Calculated properties

rutile SnO2 in P4_2/mnm, O vacancy, electrically neutral by PBEsol (partly with r2SCAN force constants) + T-matrix (remark: not checked against measurements; a lower structure may have been missed; this charge state may not be the stable one) -> lowest-lying phonon scattering resonance frequency, phase-shift derived, sharp or broad 1.8 THz
zinc-blende GaAs in F-43m, interstitial carbon (C_i), neutral charge state, spin magnetic moment 2 μ_B by PBEsol (partly with r2SCAN force constants) + T-matrix (remark: not checked against measurements; leaves out scattering by the defect's spin or reorientation; from a small supercell, whose images affect the defect strongly) -> lowest-lying phonon scattering resonance frequency, phase-shift derived, sharp or broad 1.6 THz
diamond cubic Si in Fd-3m, interstitial carbon (C_i), electrically neutral by r2SCAN + T-matrix (remark: not checked against measurements; rough, as its electronic state depends on the k-points; rough, as an atom is too loosely held to be harmonic) -> lowest-lying phonon scattering resonance frequency, phase-shift derived, sharp or broad 2.9 THz
zinc-blende GeSi in F-43m, Mn on Ge's site, ordered model, neutral, 3 unpaired electrons by HSE06 (partly with r2SCAN force constants) + T-matrix (remark: not checked against measurements; leaves out scattering by the defect's spin or reorientation; rough, as its electronic state depends on the k-points; the real, disordered material conducts heat much less well) -> lowest-lying phonon scattering resonance frequency, phase-shift derived, sharp or broad 1.9 THz
m-ZrO2, tin-on-zirconium substitution (SnZr), electrically neutral by HSE06 (partly with r2SCAN force constants) + T-matrix (remark: not checked against measurements; the host's anharmonic force constants fit less well than usual) -> lowest-lying phonon scattering resonance frequency, phase-shift derived, sharp or broad 6.8 THz
wurtzite AlN in P6_3mc, interstitial boron (B_i), charge state +3 by r2SCAN + T-matrix (remark: not checked against measurements; the defect's scattering is probably a little low; a charged defect's resonance can depend on the cell's size) -> lowest-lying phonon scattering resonance frequency, phase-shift derived, sharp or broad 5.4 THz
c-BN, hydrogen-on-nitrogen substitution (HN), neutral charge state, relaxed off-site H configuration by r2SCAN + T-matrix (remark: not checked against measurements) -> lowest-lying phonon scattering resonance frequency, phase-shift derived, sharp or broad 10 THz
zinc-blende InP in F-43m, silicon-on-indium substitution (SiIn), charge state +1 by PBEsol (partly with r2SCAN force constants) + T-matrix (remark: not checked against measurements; the defect's scattering is probably a little low; a charged defect's resonance can depend on the cell's size) -> lowest-lying phonon scattering resonance frequency, phase-shift derived, sharp or broad 2.9 THz
ZB InAs, interstitial hydrogen (H_i), charge state +1 by HSE06 (partly with r2SCAN force constants) + T-matrix (remark: not checked against measurements; the defect's scattering is probably a little low; a charged defect's resonance can depend on the cell's size; rough, as an atom is too loosely held to be harmonic) -> lowest-lying phonon scattering resonance frequency, phase-shift derived, sharp or broad 2.4 THz
3C-SiC in F-43m, Ga on C's site, charge -1 by PBEsol (partly with r2SCAN force constants) + T-matrix (remark: not checked against measurements; the defect's scattering is probably a little low; a charged defect's resonance can depend on the cell's size) -> lowest-lying phonon scattering resonance frequency, phase-shift derived, sharp or broad 4.6 THz
alpha-GaN, gold-on-gallium substitution (AuGa), charge state -2 by PBEsol (partly with r2SCAN force constants) + T-matrix (remark: not checked against measurements; the defect's scattering is probably a little low; a charged defect's resonance can depend on the cell's size; from a small supercell, whose images affect the defect strongly; rough, as an atom is too loosely held to be harmonic) -> lowest-lying phonon scattering resonance frequency, phase-shift derived, sharp or broad 1.1 THz
bixbyite In2O3 in Ia-3, N on O's site, charge +3, 2 unpaired electrons, N relaxed off the site by PBEsol (partly with r2SCAN force constants) + T-matrix (remark: not checked against measurements; the defect's scattering is probably a little low; a charged defect's resonance can depend on the cell's size; leaves out scattering by the defect's spin or reorientation; rough, as an atom is too loosely held to be harmonic) -> lowest-lying phonon scattering resonance frequency, phase-shift derived, sharp or broad 1.3 THz
zinc-blende AlP, yttrium-on-aluminum substitution (YAl), electrically neutral by PBEsol (partly with r2SCAN force constants) + T-matrix (remark: not checked against measurements; from a small supercell, whose images affect the defect strongly) -> lowest-lying phonon scattering resonance frequency, phase-shift derived, sharp or broad 1.8 THz
sapphire (Al2O3), sodium-on-aluminum substitution (NaAl), charge state -2 by r2SCAN + T-matrix (remark: not checked against measurements; the defect's scattering is probably a little low; a charged defect's resonance can depend on the cell's size) -> lowest-lying phonon scattering resonance frequency, phase-shift derived, sharp or broad 7.7 THz
beta-Si3N4 in P63/m, Se on N's site, 2c (on the threefold axis) N site, charge +1 by PBEsol (partly with r2SCAN force constants) + T-matrix (remark: not checked against measurements; the defect's scattering is probably a little low; a charged defect's resonance can depend on the cell's size; this method makes the pure crystal's conductivity far too high) -> lowest-lying phonon scattering resonance frequency, phase-shift derived, sharp or broad 3.2 THz
monoclinic HfO2, magnesium-on-hafnium substitution (MgHf), charge state +1, 1 unpaired electron by r2SCAN + T-matrix (remark: not checked against measurements; the defect's scattering is probably a little low; a charged defect's resonance can depend on the cell's size; leaves out scattering by the defect's spin or reorientation; the host's anharmonic force constants fit less well than usual; rough, as a distortion around the defect is nearly unstable) -> lowest-lying phonon scattering resonance frequency, phase-shift derived, sharp or broad 2.1 THz